Computed values

At the r2SCAN+rVV10 level, La2BiN (P4/nmm) shows a reflectance (450 nm) of 37 %, a reflectance (550 nm) of 37 %, a reflectance (633 nm) of 36 % and a reflectance (650 nm) of 36 %.

According to DFT (r2SCAN), tetragonal lanthanum niobium iridium germanide La2NbIr4Ge3 (P-4m2) has a reflectance (450 nm) of 47 %, a reflectance (550 nm) of 44 %, a reflectance (633 nm) of 43 % and a reflectance (650 nm) of 42 %.

At the DFT (r2SCAN) level, monoclinic intermetallic La2Au2Ga3 (C2/m) shows a reflectance (450 nm) of 53 %, a reflectance (550 nm) of 60 %, a reflectance (633 nm) of 58 % and a reflectance (650 nm) of 58 %.

According to DFT (r2SCAN), rhombohedral intermetallic RhCu (R-3m) has a reflectance (450 nm) of 64 %, a reflectance (550 nm) of 65 %, a reflectance (633 nm) of 74 % and a reflectance (650 nm) of 75 %.

At the DFT (r2SCAN) level, hexagonal intermetallic SrIr3Zn2 (P6/mmm) shows a reflectance (450 nm) of 64 %, a reflectance (550 nm) of 71 %, a reflectance (633 nm) of 69 % and a reflectance (650 nm) of 68 %.

According to DFT (r2SCAN), Mg2Rh2In (Immm) has a reflectance (450 nm) of 49 %, a reflectance (550 nm) of 56 %, a reflectance (633 nm) of 57 % and a reflectance (650 nm) of 57 %.

According to r2SCAN+rVV10, Sn2PTe (R-3m) has a reflectance (450 nm) of 70 %, a reflectance (550 nm) of 72 %, a reflectance (633 nm) of 75 % and a reflectance (650 nm) of 74 %.

At the DFT (r2SCAN) level, rhombohedral intermetallic MgNi2Sn4 (R-3m) shows a reflectance (450 nm) of 54 %, a reflectance (550 nm) of 59 %, a reflectance (633 nm) of 54 % and a reflectance (650 nm) of 52 %.

At the DFT (r2SCAN) level, tetragonal intermetallic ScRh2In (P4/mmm) shows a reflectance (450 nm) of 52 %, a reflectance (550 nm) of 53 %, a reflectance (633 nm) of 52 % and a reflectance (650 nm) of 53 %.

At the DFT (r2SCAN) level, rhombohedral intermetallic Hf2Cu2Be15 (R-3m) shows a reflectance (450 nm) of 49 %, a reflectance (550 nm) of 49 %, a reflectance (633 nm) of 56 % and a reflectance (650 nm) of 56 %.

At the DFT (r2SCAN) level, LaPt4Ga2Al (R-3m) shows a reflectance (450 nm) of 48 %, a reflectance (550 nm) of 62 %, a reflectance (633 nm) of 66 % and a reflectance (650 nm) of 66 %.

At the DFT (r2SCAN) level, tetragonal InSe (indium monoselenide) (I4/mmm) shows a reflectance (450 nm) of 46 %, a reflectance (550 nm) of 50 %, a reflectance (633 nm) of 46 % and a reflectance (650 nm) of 46 %.